DFT results

Experiment gives unstrained SiC (4H, P63mc) an electronic permittivity of 6.56 (in the basal plane). GGA-PBE gives 4H-SiC (space group P63mc, hexagonal) ((0001) plane strained biaxially by -1.2%) a lowest optical phonon at the zone centre (negative if imaginary) of 190.6 cm⁻¹ and a mean electronic relative permittivity of 7.080.
GGA-PBEsol gives ordered Zn0.5Hg0.5S0.5Te0.5 (space group P4/mmm, tetragonal) a lowest optical phonon at the zone centre (negative if imaginary) of -144.6 cm⁻¹.
PET-OMAD-S (machine-learned potential) predicts that LaSb2As3 (space group P-6m2, hexagonal) has a lowest optical phonon at the zone centre (negative if imaginary) of 49.12 cm⁻¹.
GGA-PBE gives Al3P2As (space group Pmm2, orthorhombic) a lowest optical phonon at the zone centre (negative if imaginary) of 76.00 cm⁻¹.